## CuLa [P6$_3$/mmc], cell parameters taken from LaIr
HSE06 results
remark: doubtful
⟨v$_F$⟩: 3.567 10⁵ m/s

## BiAlSr$_2$O$_6$ [I4/m]
r²SCAN results
formation energy from the elements: -2.52 eV/atom

## Ti$_2$HfTe$_6$ [P$\bar{3}$1m]
HSE06+D3(BJ) results
calculated energy gap: 0.00 eV

## Sr$_4$SbBiO [I4mm]
PBEsol results
formation energy from the elements: -1.58 eV/atom

## SrBaLi$_2$P$_2$ [P$\bar{3}$m1]
PBEsol results
incompressibility: 45 GPa

## Ru$_3$TiC [Pm$\bar{3}$m]
r²SCAN results
volume: 12.8 A^3/atom

## Ag$_2$Rh$_3$Sb [P$\bar{3}$m1]
HSE06 results
min. optical phonon freq. at Γ (imag. as negative): 81.56 cm⁻¹

## Ga2Al3P3As2 [Imm2], at 2 GPa
PBEsol results
remark: without LO-TO splitting
maximum zone-center phonon frequency (no LO-TO splitting): 441 cm⁻¹

## Ag$_3$CrS$_4$ [P$\bar{4}$3m]
PET-OMat-S (machine-learned potential) results
formation energy from the elements: -0.25 eV/atom

## Ta3Ni [Pm-3n], on the lattice of V3Ni
PBEsol+DMFT results
largest screened d-shell local moment in the paramagnetic phase: 0.048 μB
maximum instantaneous local moment of a d shell: 1.071 μB
quasiparticle mass renormalization: 1.041

## CdHgSe$_2$ [Cm], at 4 GPa
r²SCAN results
remark: without LO-TO splitting
maximum zone-center phonon frequency (no LO-TO splitting): 206 cm⁻¹

## GaBiAg$_2$Se$_4$ [I$\bar{4}$]
PET-MAD-S 1.6 (machine-learned potential) results
volume: 28.5 A^3/atom

## MgCdZn2S4 [P-42m]
PBEsol results
⟨ε$_∞$⟩: 5.612
long-wavelength refractive index n$_∞$ averaged over polarisation directions: 2.369
birefringence Δn (n$_e$ − n$_o$): 0.002

## MnCs$_2$F$_2$Cl$_4$ [I4/mmm]
r²SCAN+rVV10 results
calculated energy gap: 1.20 eV

## AgCu2AsTe4 [I-42m]
MACE-MPA-0 (machine-learned potential) results
min. optical phonon freq. at Γ (imag. as negative): 37.46 cm⁻¹

## AuNaF$_4$ [C2/m]
r²SCAN results
b-axis length: 6.542 angstrom
lattice parameter c: 3.873 angstrom
density: 5.387 g cm⁻³
average nearest-neighbour interatomic distance: 1.984 angstrom
average distance between Na and its 6 nearest neighbours: 2.315 angstrom
experiment: AuNaF4 (KBrF4 type, I4/mcm): density 5.88 g/cm³ (powder, X-ray density)